At the GGA-PBEsol level, atomic O_ads on the (100) face of cubic Cu in Fm-3m (unreconstructed vicinal (9 -1 1) surface, steps along [011], terrace width 11.4 Å, one O atom per 7.6 Å of step length) (remark: not checked against measurements; sensitive to the k-mesh; the binding is too near zero to tell its sign) shows an E_terrace − E_step (total energies at the most stable site of each kind, positive if the step is preferred) of 0.01 eV, a step energy change Δβ per unit length (O moved from terrace to step) of -2 meV/Å, a base-10 logarithm of the occupation of the most favourable step site relative to the most favourable terrace site (dilute Boltzmann approximation, 25 °C) of 0.2, a base-10 logarithm of the occupation of the most favourable step site relative to the most favourable terrace site (dilute Boltzmann approximation, 200 °C) of 0.1 and a base-10 logarithm of the occupation of the most favourable step site relative to the most favourable terrace site (dilute Boltzmann approximation, 400 °C) of 0.1.

According to r2SCAN+rVV10 on rescaled PBEsol geometries, the solute Ag on the (0001) surface of Ru in P63/mmc (unreconstructed, with the A step (close-packed, with a square microfacet), on the vicinal (01-19) surface with terraces 10.5 Å wide on average, between A and B steps in turn, one Ag per 8.1 Å of step) (remark: not checked against measurements) has an E_terrace − E_step (total energies at the most stable site of each kind, positive if the step is preferred) of 0.48 eV, a step energy change Δβ per unit length (Ag moved from terrace to step) of -59 meV/Å, a base-10 logarithm of the occupation of the most favourable step site relative to the most favourable terrace site (dilute Boltzmann approximation, 25 °C) of 8.1, a base-10 logarithm of the occupation of the most favourable step site relative to the most favourable terrace site (dilute Boltzmann approximation, 200 °C) of 5.1 and a base-10 logarithm of the occupation of the most favourable step site relative to the most favourable terrace site (dilute Boltzmann approximation, 400 °C) of 3.6.